kesterite-type Cu2MnSnSe4: theory against experiment

Band gap: calculated: HSE06 0.95 eV; r²SCAN 0.25 eV; r2SCAN+rVV10 0.22 eV | measured: 0.88 eV (kesterite, direct)